Simulation summary

At the r2SCAN level, monoclinic Y2C2Te [C2/m] shows a density of C p states at the Fermi level of 0.103 per eV per atom of any kind.
According to r2SCAN, SnLu2C MAX phase has a density of C p states at the Fermi level of 0.004 per eV per atom of any kind.